Computed values

r²SCAN run on Mn3FePb2F12 (space group C2) finished: mean Pb-site bond distance (CN = 6) = 2.481 Å
PET-MAD-S 1.6 (machine-learned potential) run on Li2CdGeSe3Te (space group Cm) (remark: without LO-TO splitting) finished: highest optical phonon frequency at Γ = 358 cm^-1
SevenNet-0 (machine-learned potential) run on Ba6Pd5O15 (space group R32) finished: bulk modulus B = 84 GPa
HSE03 run on Pt2ZnGe2 (space group P-3m1) finished: V/N = 16.9 Å³ per atom